First-principles data

- AgCuSnTe3 (P21/m), +0.8% uniaxial strain along [100]: r²SCAN density of states within about 0.4 eV of the Fermi energy 0.451 states/eV per atom, strain energy per atom 0.234 meV per atom, uniaxial tensile stress (negative in compression) 0.391 GPa
- ZrTiGe2O8 (I-4), under biaxial strain of -1.2% in the (001) plane: TM (remark: doubtful) electron band mass 6.63 m_e
- HgFeRh4Al2 (P4/mmm): PBEsol density of states within about 0.2 eV of the Fermi energy 0.278 states/eV per atom, DOS spin polarization near E_F -24.74 %, G_VRH 79.76 GPa, isotropic Young's modulus in the Voigt–Reuss–Hill (VRH) scheme 212.0 GPa, second-order elastic constant C11 319.9 GPa, second-order elastic constant C12 125.2 GPa
- Sc3ZrRu4 (C2/m): MACE-MPA-0 (machine-learned potential) incompressibility 149 GPa
- Ta8Cr (I4/mmm): BEEF-vdW volume 17.7 Å^3/atom
- Hf4ZrSSe9 (P3m1): sX-LDA computed smallest direct gap 1.467 eV
- In2BAl2P5 (I-4m2): PBEsol hole effective mass (harmonic mean over directions) 0.253 m_e, G_VRH 42.50 GPa, isotropic Young's modulus in the Voigt–Reuss–Hill (VRH) scheme 109.5 GPa, second-order elastic constant C11 145.8 GPa, second-order elastic constant C12 39.68 GPa
- Ba2N6BrF (Pm): r²SCAN (remark: doubtful) hole effective mass (harmonic mean over directions) 5.866 m_e
- ZrGe4SiN8 (I-4): HSE06 computed E_gap 3.27 eV
- PdPt3Sn8 (Pm-3m): LAK (remark: doubtful) density of states within about 0.4 eV of the Fermi energy 0.367 states/eV per atom
- Ca2ZnO3 (Immm): LDA incompressibility 141 GPa
- ZrGeO4 (P4/nbm), -1% biaxial strain in the (001) plane: evGW0@r2SCAN computed E_gap 5.79 eV
- Lu2Br5 (P21/m): HSE06+D3(BJ) volume 26.9 Å^3/atom
- MgScPt4Ga2 (Amm2): optB88-vdW (remark: doubtful: it includes the strain energy of another functional's geometry) heat of formation -0.86 eV per atom
- HfPd9Sn2 (P4/mmm): PBEsol second-order elastic constant C33 262.4 GPa, second-order elastic constant C44 92.07 GPa, VRH Poisson's ratio 0.317, polycrystalline longitudinal sound velocity 4.873 km/s, transverse elastic wave velocity in the polycrystal 2.521 km/s, θ_D from elastic constants 336.1 K
- AlBPSb (Pm), -1% biaxial strain in the (001) plane: PBEsol (remark: doubtful: the k-mesh, or the interpolation on it, may be too coarse) density of states within about 0.2 eV of the Fermi energy 0.176 states/eV per atom